DFT results

A neutral Mo vacancy (V_{Mo}) (next to 2 S and 4 Se) in NbMo3S3Se5 [Cm] (24-atom cell) was studied in rev-vdW-DF2, where its electronic density of states near the Fermi level (within about 0.4 eV) equals 0.504 states/eV per atom.
Within SCAN+rVV10, HfTiGe [P4/nmm] is found to have an electronic density of states near the Fermi level (within about 0.4 eV) of 0.737 states/eV per atom.
Within r2SCAN+rVV10, a neutral Se vacancy in MnHgSe2 [P63/mmc] (32-atom cell) is found to have an electronic density of states near the Fermi level (within about 0.4 eV) of 0.242 states/eV per atom, an electron spin polarization in an energy window around EF of 57.51 %, a cell spin magnetic moment of 26.1 Bohr magnetons and a highest spin moment of any atom of 3.769 Bohr magnetons.
A neutral La vacancy (V_{La}) (13-fold site) in La3ZnO [Imma] (30-atom cell) was studied in r2SCAN+rVV10 (remark: doubtful: a label or description may not fit the structure that was computed), where its electronic density of states near the Fermi level (within about 0.4 eV) equals 0.726 states/eV per atom.
Within LDA, Pb substituting for Ag (10-fold site) in LaAg9Zn3 [P-1] (1 in 18) is found to have an electronic density of states near the Fermi level (within about 0.4 eV) of 0.386 states/eV per atom.
Within r2SCAN+D3(BJ)-ATM, S at the N position (S_{N}) (next to 3 Ti and 3 Zr) in ZrTi2VN4 [R-3m] (1 in 16) is found to have an electronic density of states near the Fermi level (within about 0.4 eV) of 0.476 states/eV per atom, an electron spin polarization in an energy window around EF of 24.15 %, a cell spin magnetic moment of 5.047 Bohr magnetons and a highest spin moment of any atom of 1.515 Bohr magnetons.
Within GGA-PBEsol, a neutral Fe-on-Ga antisite (Fe_{Ga}) (next to 4 Fe and 8 Rh) in FeRh4AuGa2 [P4/mmm] (32-atom cell) is found to have an electronic density of states near the Fermi level (within about 0.4 eV) of 0.818 states/eV per atom, an electron spin polarization in an energy window around EF of 2.06 %, a cell spin magnetic moment of 21.14 Bohr magnetons and a highest spin moment of any atom of 3.116 Bohr magnetons.
Within AM05, Pd14CuBi [Amm2] is found to have an electronic density of states near the Fermi level (within about 0.4 eV) of 1.373 states/eV per atom.
Within r2SCAN+SOC, Ir at the Ti position (Ir_{Ti}) in L12 titanium trialuminide [Pm-3m] (25% Ir) is found to have an electronic density of states near the Fermi level (within about 0.4 eV) of 0.414 states/eV per atom.
GaBPSb [Cm] was studied in WC, where its electronic density of states near the Fermi level (within about 0.4 eV) equals 0.070 states/eV per atom.
Within GGA-PBEsol, Cd at the Al position (Cd_{Al}) (12-fold site) in CaRhAl5 [P4/mmm] (1 in 20) is found to have an electronic density of states near the Fermi level (within about 0.4 eV) of 0.368 states/eV per atom.
Within optB86b-vdW, Sn at the Zn position (Sn_{Zn}) (site 1 of 2) in CaNi2Zn3 [P6/mmm] (11.1% Sn) is found to have an electronic density of states near the Fermi level (within about 0.4 eV) of 0.518 states/eV per atom.
Within GGA-PBEsol, Fe2Ni3 [C2/m] is found to have an electronic density of states near the Fermi level (within about 0.4 eV) of 0.983 states/eV per atom, an electron spin polarization in an energy window around EF of -48.61 %, a polycrystalline shear modulus in the Voigt-Reuss-Hill approximation of 94.70 GPa, a Hill Young's modulus EH of 247.7 GPa, a highest spin moment of any atom of 2.627 Bohr magnetons and a Hill-averaged Poisson ratio of 0.308.
Within GGA-PBEsol, a neutral Zn-on-Mg antisite in Mg2Cu3Zn [P63/mmc] (36-atom cell) is found to have an electronic density of states near the Fermi level (within about 0.4 eV) of 0.344 states/eV per atom.
RhCoNi4Al6 [Pmm2] was studied in r²SCAN, where its electronic density of states near the Fermi level (within about 0.4 eV) equals 0.403 states/eV per atom, its electron spin polarization in an energy window around EF equals -7.76 % and its highest spin moment of any atom equals 1.090 Bohr magnetons.
Within r²SCAN, YPt2Al3 [P-3m1] (remark: doubtful) is found to have an electronic density of states near the Fermi level (within about 0.4 eV) of 0.354 states/eV per atom.